{"formula": "cleavage of Si(OH)3-SiH2PH2 at its Si-Si bond by OH⁻ in water, as a cluster model for phosphorus-doped silicon", "case": "1 M etchant, 3 more waters treated explicitly, associative channel", "xc": "ωB97M-V/C-PCM//B3LYP-D4", "remark": "this method missed its lab check; the change with temperature is unreliable", "per-bond log10 TST rate (rate in s⁻¹) for 1 M etchant at T = 80 °C": 5.1}
{"formula": "gaseous Hf(SiCl3)I3", "xc": "ωB97X-D3(BJ)", "dipole moment [D]": 0.79}
{"formula": "amorphous oxide of In and Zn in the atomic ratio 1:2", "case": "O atom (bonded to 1 In and 3 Zn; 2.68 Å from the defect) at interstitial H (charge +1; as a hydroxyl; nearest metals Zn at 2.2 Å, Zn at 2.5 Å, In at 2.6 Å, In at 2.6 Å and In at 2.8 Å)", "xc": "r2SCAN", "remark": "not checked against measurements; a learned potential made the glass; without the cell's charged background, about 0.2 eV higher per unit of positive charge; with the core hole its sign may differ", "initial-state chemical shift of the O 1s binding energy from its mean in the defect-free film [eV]": -0.06, "O 1s binding energy shift without final-state effects, relative to the same atom in the absence of the defect [eV]": 0.11}
{"formula": "bare Mo(110)", "case": "Cl atom (bonded to Al, and to Mo of the surface) of intact adsorbed AlMeCl2, coverage 0.89 per nm²", "xc": "PBEsol ΔSCF on r²SCAN+rVV10 geometries", "remark": "its lab check passed, but had no case like this; at best metastable, as a reacted form is lower", "Cl 2p3/2 binding energy (referenced to the Fermi level, calibrated to one measured line) [eV]": 198.95}
{"formula": "Al3Ir", "sg": "P63/mmc", "case": "unsupported Ø 0.56 nm nanowire with [10-10] axial orientation, made, 12 atoms/cell, cell formula Al9Ir3, 300 K, I ∥ wire axis", "xc": "r2SCAN", "remark": "not checked against measurements; partly reconstructed from the ideal cut; gapped, so only thermal carriers conduct and the value is very unsure", "ballistic Landauer conductance [G₀]": 0.142, "ballistic electrical conductance divided by cross-section area [×10¹⁵ S/m²]": 0.0443, "bulk-normalized ballistic conductance per area": 0.189, "fraction of bulk conductivity at the same constant scattering time": 0.0362}
{"formula": "monoclinic HfO2(001) after fluorination, with 7.6 F atoms/nm² in bridge sites", "case": "B atom (in B2H6; bonded to 4 H, and to Hf of the surface) of reacted B2H6 (rearranged), surface concentration Γ = 0.95 nm⁻²", "xc": "HSE06 ΔSCF on r²SCAN+rVV10 geometries", "remark": "its lab check passed, but had no case like this; one of several forms of this termination; the surface is metastable, as it has a lower form; other products may be lower", "B 1s core-level binding energy (CLBE, from the surface's pre-adsorption vacuum level, aligned to one measured peak) [eV]": 193.96}
{"formula": "reaction Co(acac)2* → Co(acac)* + acac* on Co/Si-terminated CoSi(100) precovered with 14.1 Si per nm²", "case": "1.56 nm² cell, acac: acetylacetonate", "xc": "optB88-vdW//rev-vdW-DF2", "remark": "the same calculation in rev-vdW-DF2 missed its lab check on clean surfaces' barriers; the surface itself rearranges; an adsorbed state may be short-lived; DFT didn't follow the whole path", "intrinsic activation energy of the surface step, from the adsorbed reactant [eV]": 0.75}
{"formula": "LiTaO3 (lithium tantalate)", "sg": "R3c", "case": "cleavage along the (01-12) plane, LiNbO3-type", "xc": "r2SCAN", "remark": "this method missed its lab check; may depend on the slab's thickness; leaves out plastic flow and lattice trapping", "Griffith fracture toughness K_Ic [MPa m^0.5]": 0.75}
{"formula": "amorphous multicomponent oxide with In, Ga and Zn cations in a mole ratio of 2:1:1", "case": "H atom (neighbours In at 1.83 Å (which has 5 O), In at 1.91 Å (5 O); nearest O at 2.45 and 2.56 Å) at interstitial H (charge -1; as H on metal; nearest metals In at 1.8 Å, In at 1.9 Å, Zn at 2.7 Å, Zn at 3.0 Å and In at 3.2 Å)", "xc": "HSE06 on r²SCAN geometries", "remark": "such values missed their lab check, which had only other elements; a learned potential made the glass; usually not the lowest form at this charge", "NQCC C_Q for ²H [MHz]": 0.057, "EFG tensor asymmetry": 0.42}
{"formula": "α-cristobalite SiO2(101) with 4.9 single silanols per nm², after adding 2.5 HCl per nm²", "case": "one impact of a neutral 50 eV Ar atom, incident along the normal, on a line that passes 1.64 Å from O 0.3 Å below the top and 1.97 Å from H at the top, slab at 0 K, depths below the host's highest atom, negative above it", "xc": "r²SCAN molecular dynamics", "remark": "one trajectory, not a mean", "E_kin of the slab at 437.8 fs [eV]": 6.49}
{"formula": "Si/Ti-terminated Ti5Si3(0001) with F in a subsurface interstitial position", "case": "F in its lowest-energy position at 2.15–4.3 Å depth, 2.1 atoms nm⁻²", "xc": "r²SCAN+rVV10 on rescaled rev-vdW-DF2 geometries", "remark": "the same calculation in rev-vdW-DF2 missed its lab check on pure metals; the slab may have a lower magnetic state; reference state: not fully relaxed", "energy referenced to fluorine adsorbed on the surface [eV]": 1.18}
{"formula": "tetragonal (P42/nmc) Hf0.5Zr0.5O2 with Sr on 3.12% of the cation sites and compensating vacancies on 1.56% of the O sites", "case": "clamped to the polar phase's (001) plane at -3% biaxial strain, in its own lowest orientation, one quasi-random Zr16Hf15SrO63 cell", "xc": "PBEsol", "remark": "the same calculation in r2SCAN+rVV10 missed its lab check", "ΔE vs. polar Pca21 film [meV per formula unit]": 10.4}
{"formula": "Si(100)-(2×1), with one H on each dimer atom", "case": "band of the antisymmetric Si-C stretch of CH3 bonded to Si (mixed with the rock of CH3 bonded to Si; one mode per cell) at the reacting site after the step Si-H* + SiMe3Cl → Si-SiMe3* + HCl, 1.2 nm² cell", "xc": "r²SCAN+rVV10", "remark": "the product may have lower forms", "wave number (harmonic) [cm^-1]": 688, "harmonic wavenumber after deuteration (H → D) [cm^-1]": 542}
{"formula": "the reaction Al(C2H5)3* → Al(C2H5)2* + C2H5* on Al/Ni-terminated NiAl(110) precovered with 2.1 PF3 per nm²", "case": "0.94 nm² cell", "xc": "RPBE//rev-vdW-DF2", "transition-state energy referenced to the vapour-phase reactant [eV]": 0.80, "change in transition-state energy from the clean surface, with both energies relative to the gas [eV]": 0.38}
{"formula": "monoclinic ZrO2", "sg": "P21/c", "case": "Tc on Zr's site, charge +1, spin 1, about C1 symmetry, nucleus: O with 1 Tc at 1.97 Å and 2 Zr at 2.13 to 2.17 Å, 1.97 Å from the atom with the most spin", "xc": "DD-PBE0 on HSE06 geometries", "isotropic ¹⁷O hyperfine constant A_iso [MHz]": -1.81, "¹⁷O dipolar hyperfine coupling T (A∥ = a_iso + 2T) [MHz]": -6.38, "¹⁷O NQCC [MHz]": -4.97, "net unpaired spin inside the atomic Voronoi polyhedron [electrons]": 0.113}
{"formula": "Ge(100)-(2×1), with one F on each dimer atom", "case": "etch step (*Ge)2(*GeF)GeF + Cl2(g) → (*Ge)2GeClF + *GeClF (Cl2 breaking the Ge-Ge dimer bond), 1.28 nm² cell", "xc": "r²SCAN+rVV10", "remark": "this method missed its lab check on barriers; a lower path may exist; a state is metallic, and so sensitive to the k-mesh", "activation barrier relative to the adsorbed reactants [eV]": 0.81, "energy of the transition state with respect to the infinitely separated reactants [eV]": 0.54, "energy barrier for the reverse reaction [eV]": 4.05, "overall activation energy (maximum energy increase from any state to any subsequent state) [eV]": 0.81}
{"formula": "amorphous oxide of In and Zn in the atomic ratio 5:1", "case": "O atom (bonded to 3 In; 3.59 Å from the defect) at interstitial H (charge -1; as a hydroxyl; nearest metals In at 2.4 Å, In at 2.7 Å, In at 2.8 Å, In at 2.8 Å and Zn at 3.2 Å)", "xc": "HSE06 on r²SCAN geometries", "remark": "such values missed their lab check; a learned potential made the glass; it may ionize in a larger cell; metals trap two of the electrons, and in HSE06 such forms are almost never as stable as charge +1; includes a lasting rearrangement of the glass", "¹⁷O quadrupole coupling constant (C_Q) [MHz]": 5.23}
{"formula": "CH3OH adsorbed on the (0001) surface of ruthenium precovered with 0.6 p-cymene per nm²", "case": "1.59 nm² cell, cymene: p-cymene", "xc": "optB88-vdW//rev-vdW-DF2", "remark": "the same calculation in rev-vdW-DF2 missed its lab check on clean surfaces", "E_ads (negative if bound) [eV]": -0.72}
{"formula": "Si3H8* → SiH3SiHSiH3* + H* step on Ni-terminated δ-Ni2Si(100), indexed with b < a < c, at an Si precoverage of 13.4 nm⁻²", "case": "simulation cell of 1.05 nm² in the surface plane", "xc": "r²SCAN+rVV10//rev-vdW-DF2", "remark": "not checked against measurements; the surface itself rearranges", "reaction energy for separately adsorbed reactants and products [eV]": -1.97}
{"formula": "Y2O3 (amorphous)", "case": "reaction Y-O + H2 → Y-H + H-O of one molecule with one Y-O bond, one bond chosen for a low-lying TS, d(Y–O) = 2.32 Å, ∠Y–O–Y = 96° and 131° from this bond, 6 O on the attacked Y, 3 Y on the leaving O", "xc": "r²SCAN on r²SCAN+rVV10 geometries", "remark": "barely checked against measurements; a learned potential made the glass; other bonds change too; probably about 0.2 eV too low, to judge by coupled cluster on molecules; the search is unsure in glasses with a metal", "energy of the transition state with respect to the separated reactants (free molecule and glass) [eV]": 0.37}
{"formula": "a-Al2O3 between two Mo(110) contacts (6.2 extra O/nm²)", "case": "Mo atom (bonded to 1 Si at 2.50 Å and 12 Mo at 2.68 to 3.14 Å; bonded to the added Si; 2.3 Å into the electrode from the electrode's outer plane) at Si on Mo's site (0.3 Å into the electrode from the electrode's outer plane) in a stack", "xc": "LAK ΔSCF on r²SCAN geometries", "remark": "atoms' shifts narrowly missed their lab check; one small model of the interface; the stack has a lower, rebuilt form", "Mo 3d5/2 BE (vs. EF, calibrated to one measured line) [eV]": 228.00, "Mo 3d BE shift vs. the mean BE inside the defect-free electrode [eV]": -0.12}
{"formula": "Al_Ga defect near the interface between amorphous Al2O3 and the amorphous InGaZnO4 beneath it", "case": "1.1 Å deep in the a-InGaZnO4 layer measured from interface 1, bonded to 4 O", "xc": "HSE06", "remark": "one site in one model; this method missed its lab check", "A_iso(17O) of the atom with the highest spin population, q = +1 [MHz]": -51.9}
{"formula": "an O vacancy near the interface of amorphous SiO2 on β-Ga2O3(-201)", "case": "0.9 Å into the β-Ga2O3 from interface 2, total charge +1, reaction: H in the O vacancy → the vacancy + H on a nearby anion", "xc": "r2SCAN", "remark": "one path at one site in one model; the products have a lower arrangement; only H's modes are counted; not checked against measurements", "zero-point energy correction to the forward activation energy, with hydrogen [eV]": -0.062, "ZPE correction to Ea,fwd with D in place of H [eV]": -0.044, "zero-point contribution to the barrier of the back reaction with hydrogen [eV]": -0.180, "ΔE_ZPE,rev (D) [eV]": -0.127, "ZPE correction to the reaction energy (H) [eV]": 0.118, "difference in zero-point energy between products and reactants, with deuterium [eV]": 0.084}
{"formula": "reaction Ir(CH2CHCHCH2)(Cp)* + O* → Ir(cyclo[CCHCHCHCH])(CH2CHCHCH2)* + OH* on Ir(211)", "xc": "harmonic transition-state theory on rev-vdW-DF2", "remark": "this method missed its lab check on barriers; an adsorbate's ring lies on the surface, and has nearly left its metal; the barrier may be far too high, as the path may not begin at the reactant's lowest pose", "log10 of the reverse reaction rate per site in s⁻¹ at unit coverages and 300 °C": -12.3}
{"formula": "α-alumina", "case": "interstitial Ta atom, charge 0, spin 1/2, about C1 symmetry, nucleus: Ta with 6 O at 2.16 to 2.22 Å and 2 Al at 2.31 Å, part of the defect and with the most spin", "xc": "PBEsol on HSE06 geometries", "net unpaired spin inside the atomic Voronoi polyhedron [electrons]": 0.634}
{"formula": "a shorted capacitor of polar (Pca21) Hf0.5Zr0.5O2 (001) between W(110) electrodes", "case": "8 cation planes thick, ordered alloy, bcc W strained to fit the film, abrupt single-domain model, polarization counted from cubic fluorite", "xc": "TASK on r²SCAN+rVV10 geometries", "remark": "the same calculation in r2SCAN+rVV10 missed its lab check; includes any change in the interface's bonding", "electron barrier with polarization pointing away from the electrode minus that with it pointing toward the electrode [eV]": -0.51}
{"formula": "amorphous multicomponent oxide with In, Ga and Zn cations in a mole ratio of 1:1:4", "case": "Ga atom (bonded to 4 O; 3.86 Å from the defect) (the lower in shift of 2 such) at an O vacancy with one H 3.0 Å away (charge -1; as H on metal; the missing O was bonded to 1 In and 2 Zn; the metals nearest to the vacant site are In at 1.5 Å, Zn at 1.7 Å, Zn at 2.6 Å, Ga at 3.1 Å and Zn at 3.1 Å)", "xc": "r2SCAN", "remark": "not checked against measurements; a learned potential made the glass; metals trap two of the electrons, and in HSE06 such forms are almost never as stable as charge +1; without the cell's charged background, about 0.2 eV higher per unit of positive charge; with the core hole its sign may differ", "initial-state chemical shift of the Ga 1s binding energy from its mean in the defect-free film [eV]": -0.20, "Ga 1s binding energy shift without final-state effects, relative to the same atom in the absence of the defect [eV]": 0.03}
{"formula": "amorphous In-Ga-Zn oxide (In:Ga:Zn = 3:2:1)", "case": "O atom (bonded to 3 In and 1 Zn; 2.29 Å from the defect) at interstitial H (charge +1; as a hydroxyl; nearest metals Zn at 2.3 Å, Ga at 2.4 Å, In at 2.6 Å, Ga at 3.0 Å and In at 3.0 Å)", "xc": "r2SCAN", "remark": "such values missed their lab check; a learned potential made the glass", "¹⁷O quadrupole coupling constant (C_Q) [MHz]": 2.92, "EFG tensor asymmetry": 0.72}
{"formula": "bare bixbyite In2O3(111)", "case": "surface In atom (bonded to 5 O, and to F of the adsorbate; 1.0 Å below the adsorbate-free surface's top heavy atom; one of 4 alike) beside reacted NF3 (split into NO (with O from the slab, on O) and 3 × F (on In)), coverage 0.56 per nm²", "xc": "PBEsol ΔSCF on r²SCAN+rVV10 geometries", "remark": "its lab check passed, but had no case like this; other products may be lower", "In 3d5/2 chemical shift referenced to the substrate's own In 3d5/2 line [eV]": 0.32}
{"formula": "the reaction N(CH3)2* → CH3NCH2* + H* on Si-terminated TaSi2(10-12) precovered with 11.8 Si per nm²", "case": "1.53 nm² cell", "xc": "r²SCAN+rVV10//rev-vdW-DF2", "remark": "the same calculation in rev-vdW-DF2 missed its lab check on clean surfaces' barriers", "intrinsic activation energy of the surface step, from the adsorbed reactant [eV]": 1.37, "reverse activation barrier from the separately adsorbed products [eV]": 1.86, "change in transition-state energy from the clean surface, with both energies relative to the gas [eV]": -0.11}
{"formula": "near-interface V_O plus F for SiO2 on Si(001) (interface model 3)", "case": "d_int = 1.8 Å (in a-SiO2, from interface #1)", "xc": "r2SCAN", "remark": "one site in one model; its depth differs with its charge; not checked against measurements", "F binding energy, EF at the bottom of the Si conduction band, reference interstitial F 5.2 Å into amorphous SiO2, positive when bound [eV]": 0.87}
{"formula": "CaAu2", "sg": "Imma", "xc": "RPBE", "remark": "not checked against measurements", "Fermi surface area (both spin channels included) [Å⁻²]": 19.0, "Fermi velocity averaged over the Fermi surface [×10⁵ m/s]": 8.92, "density of states at the Fermi level [states/(eV atom)]": 0.329}